Calculated properties

[HSE06] Ba2ScO3F [P4/nmm], ε_[001] = -1.6%, uniaxial: theoretical band gap = 5.12 eV
[LDA (VWN)] NbCu [P2/m]: theoretical band gap = 0.00 eV
[PBEsol] CuZn2GaTe4 [I-42m], (100)-plane biaxial strain: +0.8%: theoretical band gap = 0.65 eV
[PBEsol] Ti3C [R-3c], cell parameters taken from Ti3O: theoretical band gap = 0.00 eV
[PBE0] LiFeBr4 [Cmmm]: theoretical band gap = 2.88 eV
[optB86b-vdW] Mn3HgS2Se2 [R3m] (remark: not the ground state): theoretical band gap = 0.00 eV
[RS-DDH] sodium hexachlorostannate(IV) (Na2SnCl6) [P-31m]: theoretical band gap = 5.24 eV
[PBEsol0] SnSi2 [I41/amd], (110)-plane biaxial strain: +1.6% (remark: doubtful): theoretical band gap = 1.11 eV
[HSE06] Pd2InGa [Fm-3m]: theoretical band gap = 0.00 eV
[HSEsol] Ru2As3Bi [Pm]: theoretical band gap = 0.42 eV
[HSE06] AlInGaBAs4 [Pm], at 6 GPa: theoretical band gap = 1.00 eV
[optPBE-vdW] Ti10CdIn [C2/m], ε_[100] = -3%, uniaxial: theoretical band gap = 0.00 eV